Calculated properties

[DFT (PBEsol)] RhCoAl4 (space group P4/mmm) (remark: without LO-TO splitting): highest zone-center phonon frequency = 406 cm-1